r2SCAN+rVV10 run on Si-substituted wurtzite AlN (cation-site fraction 6.25%) with compensating cation vacancies (cation-site fraction 2.08%), +1% biaxially strained (0001) film, disorder represented by a single Al44Si3N48 SQS, concerted polarization flip through the flat-layered hexagonal structure finished: mean anion travel with respect to the cation sublattice = 1.147 Å, effective charge of an anion over its travel = -3.00 e